First-principles data

Compound & Case & Theory & Remark & Nuclear quadrupole coupling constant C_Q of ⁷¹Ga [MHz] \\
\hline
melt-quenched amorphous InGaZnO4 (quench rate 270 K/ps) & Ga atom (bonded to 4 O at 1.83 to 1.86 Å), melt-quench model no. 8, without defects & LAK on r2SCAN geometries & such values missed their lab check; a learned potential made the glass & -19.1 \\